cubic HfO2(111) on a CaSe(100) substrate; r2SCAN+rVV10 with HSE06 band edges; valence offset (film less substrate) -2.60 eV; conduction offset (film less substrate) -0.0104 eV
Sc4C3(110) covered by LuMg(110); r2SCAN+rVV10 with HSE06 band edges (remark: this method failed a lab check: a barrier's change between two metals on one substrate); electron barrier 0.875 eV; hole barrier 0.0944 eV
Pr2O2Te(101) on an AgScSe2(10-10) substrate, fit 3; r2SCAN+rVV10 with HSE06 band edges (remark: 4f levels left out); valence offset (film less substrate) 0.416 eV; conduction offset (film less substrate) 1.31 eV
Al(110) deposited on Bi2S3(100); r2SCAN+rVV10 (remark: this method failed a lab check: work of separation); work of separation 0.632 J/m²
ScAs(100) deposited on BaO2(001), fit 2; r2SCAN+rVV10 (remark: this method failed a lab check: work of separation); work of separation 0.645 J/m²
V5Si3(110) deposited on Ag2BaSnS4(001); r2SCAN+rVV10; shortest distance across 2.29 Å; interface dipole -0.913 eV
amorphous Y0.6Al0.4O1.5 on 4H-SiC; r2SCAN with hybrid band edges (remark: a learned potential made the glass; this method failed a lab check: barrier for electrons); electron barrier 0.759 eV
InSb(100) on a Ge(100) substrate, fit 2; r2SCAN+rVV10 with HSE06 band edges; valence offset (film less substrate) -0.247 eV; conduction offset (film less substrate) -0.830 eV [observed: the interface of Ge with InSb: valence band offset 0 eV (in size, (110) face, amorphous Ge on InSb(110), photoemission), conduction band offset 0.5 eV (Ge's edge is the higher, (110) face, amorphous Ge on InSb(110), photoemission)]